HSE06 hybrid DFT gives Ti₃Mo₃Ge₂Si [#157] a density of states within about 0.4 eV of the Fermi energy of 0.545 states/eV per atom.
HSE06 hybrid DFT predicts that a neutral Sc vacancy (next to 4 As and 2 Se) in Sc5As4Se [I4/m] (30-atom cell) has a density of states within about 0.4 eV of the Fermi energy of 0.085 states/eV per atom.
DFT-LDA predicts that Fe₃Co₂Ga [#12] has a density of states within about 0.4 eV of the Fermi energy of 0.928 states/eV per atom, a spin polarization ratio near the Fermi energy of -46.21 % and a largest single-site spin moment (m_max) of 2.510 Bohr magnetons.
HSE06 hybrid DFT predicts that cadmium at the indium position (Cd_In) (site 7 of 7) in In₇AsSb₆ [#8] (substitution level 1/21) has a density of states within about 0.4 eV of the Fermi energy of 0.131 states/eV per atom.